DFT results

* SrCaSe2 (P4/nmm), interstitial Sr: r²SCAN+rVV10 with HSE06 band edges (remark: further charges may be stable) number of unpaired electrons in the +2 charge state 0.00, number of unpaired electrons in the +1 charge state 1
* orthorhombic Sr2YAlTe5 (Cmc2_1, no. 36), Li_{Sr} defect, site 4a: 0 0.12 0.36: r²SCAN+rVV10 with HSE06 band edges (+/0) level relative to the valence band maximum 0.15 eV, (+/0) level's depth below the conduction band minimum 1.61 eV, (0/-) level relative to the valence band maximum 0.16 eV, (0/-) level's depth below the conduction band minimum 1.60 eV
* VSiF6 (R-3), (01-12) surface, ending in F over 2 F, from the bulk band edges: HSE E_vac − E_CBM 1.4 eV
* zircon-type HfSiO4, La_{Hf}-La_{Hf} complex: HSE (+/0) level relative to the valence band maximum 0.30 eV, (+/0) level's depth below the conduction band minimum 6.94 eV, (0/-) level relative to the valence band maximum 0.48 eV, (0/-) level's depth below the conduction band minimum 6.76 eV, (-/2-) level relative to the valence band maximum 0.82 eV, (-/2-) level's depth below the conduction band minimum 6.42 eV
* LaY3O6 (Ia-3), (110) surface, ending in YO over O and Y2O2, from the bulk band edges: r²SCAN E_vac − E_CBM 0.5 eV
* delafossite AgAlO2 (R-3m), neutral O vacancy, O-rich: r²SCAN energy of formation with atoms fixed at their unrelaxed positions 5.81 eV, net moment change 0.0 Bohr magnetons
* Sr2GeO4 (Pna21), Li on Sr's site, site 4a at 0.2 0.71 0.14: r²SCAN with HSE06 band edges (+/-) level relative to the valence band maximum 0.85 eV, (+/-) level's depth below the conduction band minimum 4.62 eV
* monoclinic C8H12MnN10O2 (Cc, no. 9), (0 1 0) facet, outermost layer H, subsurface H, H, H, 2 C, NH, N (out of ON2), C, C, H, N, ON (out of ON2), N, Mn and H: r²SCAN+rVV10 Mn magnetic moment (topmost sites, within atomic spheres) 4.09 Bohr magnetons
* hexagonal La2O3 (P-3m1, no. 164), F_{O}-Zr_{La} complex: PBE0 (remark: a level of Zr_La(0) may be missing) E_bind for F_{O} (q = +1) + Zr_{La} (q = 0) ⇌ (F_{O}-Zr_{La}) (q = +1) (positive = bound) 0.21 eV
* hexagonal ErPdTl (P-62m, no. 189), (11-21) facet, outermost layer a half layer of Pd, subsurface Tl: r²SCAN electron work function 4.0 eV
* triclinic Ba2AlS4 (P-1, no. 2): r²SCAN+rVV10 E_form -2.0 eV atom⁻¹
* rhombohedral SrLaCu2 (R3m, no. 160): r²SCAN+rVV10 calculated monolayer energy gap 0.00 eV
* La(Rh0.25Co0.75)2Ge2 (I4/mmm, no. 139), substitutionally disordered alloy: r²SCAN average sphere-integrated spin moment magnitude per Co atom 1.20 Bohr magnetons, average sphere-integrated spin moment magnitude per Rh atom 0.08 Bohr magnetons
* monoclinic NaSnGeCl5 (C2/c, no. 15): r²SCAN+rVV10 shortest Ge–Cl bond length 2.31 Å, shortest Sn–Cl bond length 2.49 Å, shortest Na–Cl bond length 2.71 Å
* orthorhombic La3In5 (Cmcm, no. 63), (1 1 1) facet, outermost layer In, subsurface In and La: r²SCAN γ_surf 0.9 J m-2
* tetragonal Ag4TeSe5 (I4/m, no. 87), (1 1 0) facet, outermost layer AgSe, subsurface Se: r²SCAN γ_surf 0.4 J m-2